amorphous InGaZnO4 generated with a cooling rate of 3 K/ps, Zn atom (bonded to 4 O at 1.91 to 2.03 Å), no defects, quench #7
functional: HSE06 on r2SCAN geometries
remark: such values missed their lab check; a learned potential made the glass
⁶⁷Zn C_Q: 17.2 MHz

amorphous indium gallium zinc oxide with an atomic ratio of In:Ga:Zn = 1:1:2, Zn atom (bonded to 4 O; 2.40 Å from the defect) at an O vacancy (charge 0; the missing O was bonded to 2 In and 2 Zn; nearest metals Zn at 1.7 Å, In at 2.0 Å, In at 2.1 Å, Zn at 2.4 Å and In at 3.2 Å)
functional: DFT (r2SCAN)
remark: such values missed their lab check; a learned potential made the glass
⁶⁷Zn C_Q: 26.8 MHz
EFG tensor asymmetry: 0.66

amorphous indium-zinc oxide (1:3 In:Zn), Zn atom (bonded to 4 O; 3.59 Å from the defect) at an O vacancy holding one H (charge -1; as H on metal; the missing O was bonded to 1 In and 3 Zn; nearest metals Zn at 1.5 Å, Zn at 1.8 Å, In at 2.0 Å, Zn at 2.5 Å and Zn at 3.1 Å)
functional: DFT (r2SCAN)
remark: such values missed their lab check; a learned potential made the glass; it may ionize in a larger cell; metals trap two of the electrons, and in HSE06 such forms are almost never as stable as charge +1
⁶⁷Zn C_Q: 24.3 MHz
EFG tensor asymmetry: 0.70

amorphous indium gallium zinc oxide with an atomic ratio of In:Ga:Zn = 4:2:3, Zn atom (neighbours O at 1.92, 1.97 and 2.04 Å; H at 1.74 Å; nearest metal Zn at 3.02 Å; 1.74 Å from the defect) at an O vacancy holding one H (charge -1; as H on metal; the missing O was bonded to 2 In and 2 Zn; nearest metals Zn at 1.8 Å, Zn at 1.9 Å, In at 2.1 Å, In at 2.5 Å and Zn at 3.6 Å)
functional: LAK on r2SCAN geometries
remark: such values missed their lab check; a learned potential made the glass; it may ionize in a larger cell; metals trap two of the electrons, and in HSE06 such forms are almost never as stable as charge +1; the sign means little, as η is near 1
⁶⁷Zn C_Q: -15.1 MHz
EFG tensor asymmetry: 0.95